First-principles data

Crystal & System & Functional & Remark & Result \\
\hline
complex of one oxygen vacancy and 2 fluorine atoms near the interface of orthorhombic-phase Hf$_{0.5}$Zr$_{0.5}$O$_2$(100) on amorphous Al$_2$O$_3$ & z = 0.7 Å into amorphous Al$_2$O$_3$, with z = 0 at interface 1 & HSE06 & one site in one model; a metastable level; this method missed its lab check & transition level above valence band of orthorhombic Hf0.5Zr0.5O2 (+1/0) 1.19 eV \\
interstitial O near the interface of orthorhombic Hf0.5Zr0.5O2(100) on amorphous SiO2 & 1.0 Å into the amorphous SiO2 from interface 2, bonded to 1 O at charge +2, bonded to 1 Hf + 1 Si at charge -2 & HISS & one site in one model; a metastable level in HSE06; includes a wider rearrangement of the stack; the defect moves or rebonds away from this site; its depth differs with its charge; the same calculation in HSE06 missed its lab check & transition level above valence band of orthorhombic Hf0.5Zr0.5O2 (+2/+1) 3.03 eV; transition level above valence band of orthorhombic Hf0.5Zr0.5O2 (0/-1) 3.13 eV; transition level above valence band of orthorhombic Hf0.5Zr0.5O2 (-1/-2) 2.04 eV \\